hexagonal La$_2$O$_3$, fluorine–aluminum complex (F$_{O}$–Al$_{La}$), charge 0, spin 1/2, on the O site with 6 La at a mean 2.73 Å, about C1 symmetry, nucleus: La with 6 O at 2.34 to 2.94 Å and 1 F at 2.72 Å, with the most spin; DD-PBE0 on HSE06 geometries (remark: the cell is far too small for this state; the isotropic part lacks core polarization); isotropic ¹³⁹La hyperfine coupling a: 51.5 MHz; axial ¹³⁹La hyperfine coupling b (A∥ = a + 2b): 9.85 MHz